Simulation summary

* N adatom on OH/H-terminated Ge(100)-(2×1) (one of each per dimer, all OH on the same side of the row), surface concentration 0.78E14 cm-2: r2SCAN+rVV10 (remark: the gap nearly closes, so it's sensitive to the cell and method; at best metastable, as a reacted form is lower in r2SCAN+rVV10; a bond of the surface opens) shortest bond from adsorbate N to surface Ge 1.80 Å